Calculated properties

We ran r²SCAN+rVV10 on amorphous 76.2TiO2-10.5Nb2O5-13.3HfO2 (mol%) (remark: a learned potential made the glass) and found that its κ_min (Cahill-Pohl, 300 K) is 1.1 W/m·K, its high-temperature k_min from the Cahill model is 1.3 W/m·K, its longitudinal sound velocity v_l is 5.82 km/s and its transverse sound velocity is 3.03 km/s.